crystal	symmetry	theory	result
Mg3ZrAu2 intermetallic	Pmc21	r²SCAN	elastic tensor component C44 22.3 GPa; elastic tensor component C55 23.4 GPa; elastic tensor component C66 35.6 GPa
C32H28Ag2F2N2O4	P-1	r²SCAN+rVV10	avg. Bader charge (Ag) 0.64 e; avg. Bader charge (C) 0.19 e; avg. Bader charge (O) -1.23 e; avg. Bader charge (N) -1.25 e; avg. Bader charge (H) 0.05 e; avg. Bader charge (F) -0.70 e
CdAl2SiO6	C2/c	r²SCAN	hull distance 70 meV/atom; cohesive energy Ec 5.78 eV per atom; mass density 4.16 g/cm^3
PaCl5 (protactinium chloride)	C2/c	r²SCAN+rVV10	bulk elastic modulus 13 GPa
ZrCo2Ni4 intermetallic	I4/mmm	r²SCAN	number of electrons in occupied 4d states per Zr atom 3.2; occupied Zr 4d band centre relative to EF -2.89 eV; number of electrons in occupied 3d states per Co atom 7.7; occupied Co 3d band centre relative to EF -3.01 eV; number of electrons in occupied 3d states per Ni atom 8.8; occupied Ni 3d band centre relative to EF -2.13 eV
SrMg2Cu4	I4/mcm	r²SCAN	size of the Mg NMR quadrupolar coupling CQ 6.79 MHz; position of the highest-frequency peak in the magnesium NQR spectrum 1.92 MHz; EFG Vzz (Cu) -3.44 ×10²¹ V/m²; EFG asymmetry parameter η at the Cu site 0.21; size of the Cu NMR quadrupolar coupling CQ 18.3 MHz; position of the highest-frequency peak in the copper NQR spectrum 9.22 MHz
Bi3Te2Se	P-3m1	r²SCAN+rVV10	number of electrons in occupied 6s states per Bi atom 1.9; occupied Bi 6s band centre relative to EF -11.08 eV; number of electrons in occupied 6p states per Bi atom 2.7; number of electrons in occupied 5s states per Te atom 1.9; occupied Te 5s band centre relative to EF -11.38 eV; number of electrons in occupied 5p states per Te atom 4.3
Sr2Ge (strontium germanide)	Fm-3m	r²SCAN	number of electrons in occupied 4s states per Ge atom 1.7; VBM-referenced center of mass of the occupied Ge 4s partial DOS -6.94 eV; number of electrons in occupied 4p states per Ge atom 4.5; VBM-referenced center of mass of the occupied Ge 4p partial DOS -0.65 eV